DFT results

With HSE06, we obtain for Mg₂SnCdSe₄ [C2/m, no. 12] (+0.75% biaxial strain parallel to (010)) a computed smallest valence-to-conduction band gap at the same k-point of 2.153 eV, a strain-induced change in total energy of 0.852 meV atom⁻¹ and an average in-plane stress (tensile positive) of 0.849 GPa.
Calculations on HfZr₅O₆ [P6̄2m, no. 189] with HSE06 yield a V/N of 12.7 Å³/atom.
Calculations on AlB₂ [P6/mmm, no. 191] (ε_[112̄0] = +1%, uniaxial) with GGA-PBEsol yield a V/N of 8.5 Å³/atom.
Calculations on Ta2Mo3C2N3 [P3m1] with MACE-MPA-0 (machine-learned potential) (remark: without LO-TO splitting) yield an ω_max(Γ) of 562 cm^-1.
Calculations on Pb₄CaO₅ [I4/m, no. 87] with B1WC yield a computed band gap Eg of 1.40 eV.
Calculations on TiTa2Mo6 [P-31m] with SevenNet-0 (machine-learned potential) yield a G_VRH of 39.52 GPa, a Young's modulus (Voigt–Reuss–Hill average) of 112.0 GPa, a single-crystal elastic constant C11 of 285.7 GPa, a single-crystal elastic constant C12 of 212.1 GPa, a single-crystal elastic constant C13 of 184.5 GPa and a single-crystal elastic constant C33 of 298.1 GPa.
Calculations on hexagonal LiO [P63/mmc] (-4.5% biaxial strain in the (10-10) plane, other dimensions held) with r²SCAN yield a strain-induced change in total energy of 27.84 meV atom⁻¹ and an average in-plane stress (tensile positive) of -12.30 GPa.
With GGA-PBEsol, we obtain for Hf₃Ta₃Si₄ [Amm2, no. 38] a V/N of 16.5 Å³/atom.